{"compound": "trigonal LaGaSi2", "space_group": "P-3m1, #164", "method": "DFT-r2SCAN", "bare conduction-electron plasma energy Ep [eV]": 3.84, "minimum unscreened plasma energy over polarizations [eV]": 2.13, "energy of the lowest-lying plasmon [eV]": 14.33, "−ε1/ε2 at 633 nm": 0.00, "percentage of solar radiation absorbed by an opaque slab [%]": 44, "visible light transmittance of a 10 nm film [%]": 27}
{"compound": "Sr2Pt7", "space_group": "R-3m", "method": "DFT-r2SCAN", "bare conduction-electron plasma energy Ep [eV]": 3.57, "minimum unscreened plasma energy over polarizations [eV]": 2.85, "−ε1/ε2 at 633 nm": 0.45, "percentage of solar radiation absorbed by an opaque slab [%]": 36, "visible light transmittance of a 10 nm film [%]": 22, "width of the hyperbolic region [eV]": 0.00}
{"compound": "orthorhombic ZrPd5Pt6", "space_group": "Immm, #71", "method": "DFT-r2SCAN", "bare conduction-electron plasma energy Ep [eV]": 4.14, "minimum unscreened plasma energy over polarizations [eV]": 3.95, "−ε1/ε2 at 633 nm": 0.49, "percentage of solar radiation absorbed by an opaque slab [%]": 29, "visible light transmittance of a 10 nm film [%]": 19, "width of the hyperbolic region [eV]": 0.00}
{"compound": "TaNb6Rh2", "space_group": "C2/m", "method": "DFT-r2SCAN", "bare conduction-electron plasma energy Ep [eV]": 4.12, "minimum unscreened plasma energy over polarizations [eV]": 3.99, "energy of the lowest-lying plasmon [eV]": 13.56, "−ε1/ε2 at 633 nm": 0.51, "percentage of solar radiation absorbed by an opaque slab [%]": 30, "visible light transmittance of a 10 nm film [%]": 16}